Computed values

α-cristobalite SiO<sub>2</sub>(101) surface with 4.9 single silanol groups per nm², C atom (in C7H9Ru; bonded to 2 H and 2 C) of the adsorbed product of the step O-H* + Ru(EtCp)(dmpd) → O-Ru(EtCp)* + Hdmpd (dmpd = 2,4-dimethylpentadienyl), coverage 0.61 per nm²
functional: HSE06 ΔSCF on r²SCAN+rVV10 geometries
remark: its lab check passed, but had no case like this; the product may have lower forms
E<sub>B</sub>(C 1s) (adsorbate-free surface E<sub>vac</sub> = 0, calibrated to one experimental line): 290.70 eV